Within PBEsol, CdZnAs2O7 (space group Cc) is found to have a formation enthalpy of -1.31 eV/atom.
Within PET-OMat-S (machine-learned potential), Ta2TiNb3 (space group R-3m) is found to have a formation enthalpy of 0.14 eV/atom.
GaV3N (space group Cmcm) was studied in r2SCAN, where its formation enthalpy equals -0.77 eV/atom.
Within r2SCAN, NbVHf2N4 (space group P3m1) is found to have a formation enthalpy of -1.46 eV/atom.
Na2CaO2 (space group P-3m1) was studied in PBEsol, where its formation enthalpy equals -1.91 eV/atom.
LiPt2B (space group P-3m1) was studied in HSE06, where its formation enthalpy equals -0.39 eV/atom.
Within HSE06, Al2MgSe4 (space group I-4) is found to have a formation enthalpy of -1.14 eV/atom.
HgSiTe (space group Pmn2_1) was studied in HSE06, where its formation enthalpy equals 0.18 eV/atom.
Within LDA, AlGa3Sb4 (space group P3m1) is found to have a formation enthalpy of -0.15 eV/atom.
CdCaSrAsSb (space group Cmc2_1) was studied in SOGGA, where its formation enthalpy equals -0.87 eV/atom.
BaInGeH (space group P3m1) was studied in SevenNet-0 (machine-learned potential), where its formation enthalpy equals -0.46 eV/atom.
Ga7Sb5As2 (space group R3m) was studied in r2SCAN+D3(BJ)-ATM+SOC, where its formation enthalpy equals -0.25 eV/atom.